Task: estimate the LAK result for Al1 P1 Pb1 [P3m1, trigonal].
Answer: density of states within about 0.2 eV of the Fermi energy 0.431 states/eV per atom

Q: What does DFT-HSE06 give for SrMg2Sn2 [I4/mmm]?
A: The bulk elastic modulus is 31 GPa.

Q: What does vdW-DF3-opt2 give for B1 In3 N4 [P-43m, cubic] (at p = 9 GPa)?
A: The V/N is 12.0 A^3/atom.

Task: estimate the MACE-MPA-0 (machine-learned potential) result for Zr2TiRh [P4/mmm].
Answer: G_VRH 38.89 GPa, Hill-averaged Young's modulus 106.2 GPa, elastic stiffness constant C11 197.8 GPa, elastic stiffness constant C12 111.2 GPa, elastic stiffness constant C13 105.7 GPa and elastic stiffness constant C33 151.2 GPa

Task: estimate the r²SCAN+rVV10 result for ordered Ta1.5Nb0.5Cr [P4/mmm, tetragonal].
Answer: enthalpy of formation 0.08 eV/atom

Task: estimate the PBEsol+DMFT result for InVSe2 [P-6m2].
Answer: highest long-lived on-site d-electron moment in the paramagnetic (PM) phase 0.412 μ_B, instantaneous d-shell moment (maximum over sites) 1.911 μ_B and quasi-particle mass in units of the bare band mass 1.352

Q: What does MACE-MPA-0 (machine-learned potential) give for ZrMoN [P4/nmm] (at 8 GPa)?
A: The V/N is 13.3 A^3/atom.

Q: What does DFT-HSE06 give for ordered Mg0.2Cd0.4Hg0.4Se [I-4m2, tetragonal] (ε_[110] = -3.6%, uniaxial)?
A: The theoretical minimum direct band gap is 0.849 eV, the E_strain is 2.986 meV/atom and the uniaxial stress σ (positive in tension) is -0.876 GPa.